| formula | symmetry | system | expt. | method | remark | result |
|---|---|---|---|---|---|---|
| CsCl-type FeCo | - | at 6 GPa | FeCo (Pm-3m) at ambient pressure: ordered moment = 2.9 μB (for Fe) | rSCAN | - | density of states within about 0.2 eV of the Fermi energy 0.399 states/eV per atom; mean Fermi speed 5.326 10⁵ m/s; spin polarization around the Fermi energy -32.57 %; highest spin magnetic moment among all atomic sites 3.008 μB |
| GaIn2 | P-3m1 | - | - | DFT-LDA | - | density of states within about 0.2 eV of the Fermi energy 0.382 states/eV per atom; mean Fermi speed 13.19 10⁵ m/s |
| W$_7$Nb | P2/m, #10 | - | - | optB88-vdW | - | density of states within about 0.2 eV of the Fermi energy 0.434 states/eV per atom |
| FeAgO$_2$ | R$\bar{3}$m, #166 | +3% uniaxial strain along [1-100] | - | DFT (PBEsol) | - | density of states within about 0.2 eV of the Fermi energy 0.789 states/eV per atom; mean Fermi speed 1.278 10⁵ m/s; spin polarization around the Fermi energy -89.95 %; highest spin magnetic moment among all atomic sites 1.026 μB; strain energy per atom 2.812 meV atom⁻¹; applied uniaxial stress (σ > 0 for tension) 3.864 GPa |
| ReMoSSe3 | P3m1 | - | - | LDA (VWN) | - | density of states within about 0.2 eV of the Fermi energy 0.614 states/eV per atom |
| YSi$_3$ | Pm$\bar{3}$m, #221 | at 10 GPa | - | r2SCAN+SOC | doubtful | density of states within about 0.2 eV of the Fermi energy 0.419 states/eV per atom |
| Nb$_2$CSi | R$\bar{3}$m, #166 | on the lattice of Mo2CSi | - | DFT (PBE) | - | density of states within about 0.2 eV of the Fermi energy 0.687 states/eV per atom; mean Fermi speed 4.887 10⁵ m/s |
| SnZrSe$_4$ | - | atomically thin sheet, on the lattice of ZrSnS4 | - | DFT (PBEsol) | - | density of states within about 0.2 eV of the Fermi energy 0.211 states/eV per atom |
| NiAg | P3m1, #156 | - | - | DFT (PBEsol) | - | density of states within about 0.2 eV of the Fermi energy 1.118 states/eV per atom; mean Fermi speed 2.511 10⁵ m/s; spin polarization around the Fermi energy -65.98 %; highest spin magnetic moment among all atomic sites 0.546 μB |
| WC-type NbN | P-6m2 | - | - | LAK | - | density of states within about 0.2 eV of the Fermi energy 0.057 states/eV per atom |
| YTe | Fm$\bar{3}$m, #225 | on the lattice of LaTe | - | DFT-LDA | - | density of states within about 0.2 eV of the Fermi energy 0.660 states/eV per atom; mean Fermi speed 7.099 10⁵ m/s |
| ReW$_7$ | C2/m, #12 | - | - | DFT-LDA | - | density of states within about 0.2 eV of the Fermi energy 0.610 states/eV per atom |
| PtSeTe | P3m1, #156 | - | - | optB88-vdW | - | density of states within about 0.2 eV of the Fermi energy 0.338 states/eV per atom; mean Fermi speed 4.654 10⁵ m/s; VRH shear modulus G 23.65 GPa; Hill Young's modulus E$_H$ 60.87 GPa; C11 125.3 GPa; C12 43.75 GPa |
| AlGaNiRu | P4mm, #99 | -1% biaxial strain in the (001) plane | - | DFT (PBEsol) | - | density of states within about 0.2 eV of the Fermi energy 0.352 states/eV per atom; mean Fermi speed 5.282 10⁵ m/s; strain energy per atom 2.549 meV atom⁻¹; mean in-plane stress σ$_∥$ (positive = tensile) -3.177 GPa |
| MoSiC$_2$ | P3m1, #156 | - | - | DFT (PBEsol) | - | density of states within about 0.2 eV of the Fermi energy 0.435 states/eV per atom |
| Fe$_2$C | Pnnm, #58 | +1.5% biaxial strain in the (100) plane | - | DFT (PBEsol) | - | density of states within about 0.2 eV of the Fermi energy 0.811 states/eV per atom; spin polarization around the Fermi energy -52.85 %; highest spin magnetic moment among all atomic sites 1.641 μB; mean in-plane stress σ$_∥$ (positive = tensile) 4.581 GPa |